Computed values

r2SCAN meta-GGA gives Li24PtNb7O32 [R3m] a shear modulus μ of 62 GPa and a modulus of elasticity in tension of 155 GPa.

r2SCAN meta-GGA gives Hf₅Ga₂C₃ [R3̄m, rhombohedral] an average volume per atom of 15.5 Å3/atom.

r2SCAN meta-GGA predicts that elpasolite Cs₂LiLuCl₆ has a magnetic moment of 0.00 μ_B/atom.

r2SCAN meta-GGA gives the (121) facet of TaNbO₄ [I4₁/a, tetragonal] a surface energy of 1.44 J/m2.

r2SCAN meta-GGA predicts that the (111) facet of L12 PtCu₃ has a surface energy of 1.61 J/m2.

r2SCAN meta-GGA gives M-yttrium tantalate [C2/c, monoclinic] a self-trapped hole level depth of 1.55 eV and a self-trapping energy of the hole polaron of 0.461 eV.

r2SCAN+rVV10 gives B1 lanthanum monosulfide a shear modulus μ of 43 GPa and a modulus of elasticity in tension of 110 GPa.

r2SCAN+U gives CaCrO3 [Pnma] a calculated hydrostatic band-gap deformation potential (∂Eg/∂ ln V) of 0.21 eV, a pressure coefficient of the energy gap (dE_g/dp) of -1.1 meV per GPa, a calculated volume deformation potential of the minimum direct band gap of -0.09 eV and a magnetic moment increase Δμ/μ under 1% tensile volumetric strain of 0.56 %.

r2SCAN, against HSE06's band edges predicts that an O self-interstitial (Oᵢ) in orthorhombic perovskite lanthanum gallate has a donor level below the CBM of 4.85 eV, an acceptor transition level relative to the valence band maximum of 3.04 eV and a deepest defect energy level (above the VBM or below the CBM, whichever is closer) of 2.38 eV.

r2SCAN meta-GGA predicts that Y₄BeI₅ [C2/m, monoclinic] has a mean surface energy of the equilibrium morphology of 0.17 J/m2, a largest {hkl} Wulff area fraction of 55 %, an equilibrium crystal shape (ECS) flatness of 1.568, an elongation of the crystal's equilibrium form of 3.12, a sphericity of the equilibrium crystal shape of 0.67 and a formation energy of a 5 nm nanoparticle of -1.088 eV atom⁻¹.

HSE06 hybrid DFT gives PbBi₂Po₂S₂ [R3̄m, rhombohedral] a calculated smallest direct gap of 0.52 eV.

the study of a defect (r2SCAN+rVV10, against HSE06's band edges) gives an interstitial Ni atom (Niᵢ) in In₄As₃P [P4̄3m, cubic] an E_form (mid-gap Fermi level, growth conditions favoring the defect) of 1.81 eV and an interstitial formation energy at mid-gap (elemental reference) of 1.30 eV.

RPBE gives the (101̄) facet of Ti₁₁O₁₄ [C2/m, monoclinic] an E_ads(H) from RPBE of -0.115 eV.

r2SCAN meta-GGA predicts that a neutral Ag vacancy defect (VAg) in Ag₂CdZn₃Ga₂S₈ [P1, triclinic] (Ag-rich limit) has a formation enthalpy of 1.36 eV.

r2SCAN meta-GGA gives Sr₄Al₆O₁₃ [I4̄3m, cubic] a shear modulus μ of 30 GPa and a modulus of elasticity in tension of 80 GPa.

r2SCAN meta-GGA predicts that Lu12Ta3MoO28 [P1] has a theoretical density of 9.47 g/cm³, an E_compound − E_competing phases of 22 meV/atom and a cohesive energy per atom of 7.23 eV atom⁻¹.

r2SCAN meta-GGA predicts that ZrMoAl₆ [P4/mmm, tetragonal] has a surface energy γ of the lowest-energy face in its most stable termination of 1.43 J/m2 and a work function of the most stable termination of the lowest-energy surface of 4.19 eV.

r2SCAN meta-GGA gives the (010) facet of LiNb₇O₁₂ [P2₁/c, monoclinic] a ΔE_H* (anion site) of -0.36 eV.

r2SCAN meta-GGA gives Sc₃ReO [C2/m, monoclinic] a bulk elastic modulus of 132 GPa.

r2SCAN meta-GGA predicts that CeRhGa3 [Cmcm] has an average volume per atom of 19.0 Å3/atom.

r2SCAN meta-GGA gives the (321) facet of Fe₃CoAl₄ [I4/mmm, tetragonal] a surface energy of 2.23 J/m2.

r2SCAN meta-GGA gives SrTe₃O₈ [P4₂/m, tetragonal] a magnetic moment of 0.00 μ_B/atom.

r2SCAN, against HSE06's band edges predicts that a W-for-vanadium substitution (W_V) in TiV₂O₇ [Pa3̄, cubic] has a donor level below the CBM of 0.10 eV and a deepest defect energy level (above the VBM or below the CBM, whichever is closer) of 0.10 eV.

r2SCAN meta-GGA gives Zr₁₀Ir₃Pt₃ [P6̄2m, hexagonal] a bulk elastic modulus of 165 GPa.